RuZnGa2 (space group P4/mmm, #123) by AM05 → N(E) within ~0.2 eV of EF 0.503 states/eV per atom, Fermi-surface average of vF 4.887 10⁵ m/s
PtIn6 (space group P4/mmm) by DFT-LDA (remark: doubtful) → N(E) within ~0.2 eV of EF 0.495 states/eV per atom
CrGa2O4 (space group P-3m1) by LDA+U → N(E) within ~0.2 eV of EF 0.319 states/eV per atom, degree of spin polarisation around EF 74.46 %, largest local magnetic moment (spin contribution) 3.391 μB
Ti4N (space group Pm-3m, #221) by TM → N(E) within ~0.2 eV of EF 0.982 states/eV per atom
Zr4ZnSn (space group I422, #97) by r2SCAN meta-GGA → N(E) within ~0.2 eV of EF 0.995 states/eV per atom, polarization-averaged intraband plasma energy 3.139 eV, in-plane Drude plasma frequency 2.466 eV, intraband plasma energy for polarisation parallel to the c axis 4.171 eV, directionally averaged resistivity–mean free path product 16.70 10⁻¹⁶ Ω m², basal-plane ρλ 23.57 10⁻¹⁶ Ω m²
WV2S6 (space group R-3, #148) by rVV10+SOC → N(E) within ~0.2 eV of EF 0.666 states/eV per atom
platinum ditelluride (PtTe2) (space group P-3m1, #164), applied [1-100]–[11-20] shear of +0.75% by HSEsol → N(E) within ~0.2 eV of EF 0.309 states/eV per atom, Fermi-surface average of vF 5.729 10⁵ m/s, strain-induced change in total energy 0.269 meV/atom, shearing stress 0.472 GPa
VMoSi2 (space group Pmm2, #25) by DFT-LDA → N(E) within ~0.2 eV of EF 0.661 states/eV per atom, Fermi-surface average of vF 3.766 10⁵ m/s
Mn2B2Si (space group Cmmm, #65), under biaxial strain of -2.4% in the (001) plane, other dimensions fixed by GGA-PBEsol → N(E) within ~0.2 eV of EF 0.514 states/eV per atom, strain-induced change in total energy 24.07 meV/atom, average in-plane normal stress (+ tensile, − compressive) -20.41 GPa
Fe7Pt (space group Im-3m, #229), fixed Fe7Ni cell by GGA-PBEsol → N(E) within ~0.2 eV of EF 0.955 states/eV per atom, degree of spin polarisation around EF 13.07 %, largest local magnetic moment (spin contribution) 2.443 μB
NbNi (space group Pmma, #51) by HSE06 hybrid DFT → N(E) within ~0.2 eV of EF 0.726 states/eV per atom, Fermi-surface average of vF 4.012 10⁵ m/s
La3CAs (space group Pm-3m), on the lattice of La3CSb by MS1 → N(E) within ~0.2 eV of EF 0.718 states/eV per atom
W3NbRh2 (space group Fmm2, #42) by GGA-PBEsol → N(E) within ~0.2 eV of EF 1.012 states/eV per atom, polarization-averaged intraband plasma energy 3.866 eV, directionally averaged resistivity–mean free path product 10.99 10⁻¹⁶ Ω m²
EuMn2P2 (space group P-3m1, #164), fixed EuMn2As2 cell by r2SCAN meta-GGA → N(E) within ~0.2 eV of EF 0.948 states/eV per atom, degree of spin polarisation around EF 45.92 %, largest local magnetic moment (spin contribution) 6.925 μB
Ca2Pd2In (space group Immm, #71) by SCAN+rVV10 → N(E) within ~0.2 eV of EF 0.530 states/eV per atom
CaAu4P2 (space group R-3m, #166) by rMS-RPBEl → N(E) within ~0.2 eV of EF 0.191 states/eV per atom